## Ti-Cr-Ga compound TiCr₂Ga₅ in I4/mmm
DFT (PBEsol) results
remark: not the ground state
ΔEf: -0.2 eV/atom

## Ba4Ir2AuZn in P-6m2
SevenNet-0 (machine-learned potential) results
ΔEf: -0.3 eV/atom

## bismuth niobium oxide (Bi₃NbO₇) in C222₁
MN12-SX results
computed band gap: 3.3 eV

## Mn-Ru-Co compound MnRu₂Co₃ in C2/m
HISS results
computed band gap: 0.0 eV

## C18H10Cl2O2S2 in P21/c
rVV10 results
ΔEf: -0.2 eV/atom

## ordered In₀.₂Al₀.₈P₀.₂Sb₀.₈ in I-4
DFT (PBEsol) results
ΔEf: -0.2 eV/atom

## C₁₀H₁₀Cl₂ZnN₆O₂ in P-1, constrained to the C₁₀H₁₀Cl₂HgN₆O₂ lattice
r2SCAN+D3(BJ)-ATM results
remark: doubtful
electron effective mass m*: 5.57 m_e

## ZrNbSi2Bi2 in P4mm, +2.4% uniaxial strain along [001]
r2SCAN meta-GGA results
N(E) within ~0.2 eV of EF: 0.296 states/eV per atom
energy difference ΔE with respect to the unstrained lattice: 4.213 meV atom⁻¹
uniaxial stress (tension positive): 2.728 GPa